DFT results

Formula & System & Theory & Boron-11 quadrupole coupling constant (QCC) [MHz] & Asymmetry parameter η & Site spin magnetisation (Voronoi-cell integration) [electrons] & s-projected spin magnetization within the atom's PAW sphere [electrons] & p-orbital spin population in the atom's PAW sphere [electrons] \\
\hline
h-boron nitride & pair made of a substitutional carbon impurity at the nitrogen site and a substitutional carbon impurity at the nitrogen site (C$_{N}$–C$_{N}$), at the measured lattice, charge +1, spin 1/2, about C2v symmetry, nucleus: B with 3 N at 1.44 Å, 3.9 Å from the atom with the most spin & hybrid DFT (HSE06) & 3.76 & 0.07 & -0.002 & -0.001 & -0.003 \\